crystal; space group; system; functional; remark; result
MgSb2O4; P4_2/mbc, tetragonal; tin atom occupying an antimony lattice site; r2SCAN with HSE06 band edges; further charges may be stable; "acceptor level (0/-1) above Ev 1.58 eV; acceptor level (0/-1) below Ec 1.84 eV"
TiTeSe4; C2/m, monoclinic; -; r2SCAN+rVV10; -; "IE (monolayer) 5.43 eV; single-layer electron affinity 5.05 eV; monolayer thickness excluding van der Waals radii 3.14 angstrom; strain ε of the layer when freed from the bulk 0.0 %; layer-to-layer distance in the crystal 6.17 angstrom; nearest atom-pair distance across the interlayer gap 3.73 angstrom"
UCuGa; P6_3/mmc, hexagonal; (0001) slab, terminated by half a layer of U, with CuGa beneath; DFT-r2SCAN; -; change in distance of the outermost U atoms from the slab midplane on relaxation 0.02 angstrom
Lu3Ga5O12; Ia-3d; Ga on Lu's site; r2SCAN with HSE06 band edges; further charges may be stable; "unpaired-electron count n_unp at a net charge of +1 1; unpaired-electron count n_unp at a net charge of 0 0.00; unpaired-electron count n_unp at a net charge of -2 0.00"
In3(PO4)2; I-43d; (100) surface, ending in 0.5 In (out of 3 In) over half a plane of O, P, 2 O, 2.5 In (out of 3 In) and 2 O; DFT-r2SCAN; -; change in distance of the outermost In atoms from the slab midplane on relaxation 0.32 angstrom
ZnRhF6; R-3; (01-12) surface, ending in F over 2 F; DFT-r2SCAN; -; mean in-plane tensile surface stress 0.5 N/m
Nb2CSeS; P3m1; -; r2SCAN+rVV10; -; "E_exf per unit area 26.6 meV/Å²; E_exf 50 meV/atom; monolayer density of states at the Fermi level 0.23 per eV per atom; ΔV_vac across the monolayer 0.61 eV; monolayer thickness excluding van der Waals radii 5.77 angstrom"
LaSe2; P2_1/c, monoclinic; iodine atom occupying a selenium lattice site, 4e site (0.5, 0.68, 0.38); r2SCAN+rVV10 with HSE06 band edges; further charges may be stable; "donor level (+1/0) above Ev 0.67 eV; donor level (+1/0) below Ec 0.01 eV"